{"formula": "Co-Ni-Mn compound CoNiMn₂", "sg": "P4/mmm", "xc": "RPA@PBEsol", "remark": "doubtful: it includes the strain energy of another functional's geometry", "energy relative to the composition-weighted average of NiMn and CoMn in their Pm-3m forms [meV atom⁻¹]": -31.28}